Calculated properties

| crystal | system | functional | remark | adsorption energy (negative if bound) [eV] |
|---|---|---|---|---|
| (3-dimethylaminopropyl)dimethylindium adsorbed on α-cristobalite SiO2(101) with 4.9 single silanols per nm² | coverage 0.61 per nm², intact | ωB97M-V//r²SCAN+rVV10 | the same calculation in r2SCAN+rVV10 missed its lab check | -0.86 |